Simulation summary

r²SCAN run on ZnO (space group P6_3mc) finished: refractive indices for light polarised (across c) = 2.115, refractive indices for light polarised (along c) = 2.118; vs observed: ZnO (hexagonal, P63mc): refractive index 2.006 (single crystal, at 633 nm, along c); ZnO (zincite, P63mc): refractive index 2.004 (at 589 nm, in the basal plane)
r²SCAN run on Na5Sm4Si4O16F (space group I-4) finished: refractive indices for light polarised (across c) = 1.727, refractive indices for light polarised (along c) = 1.739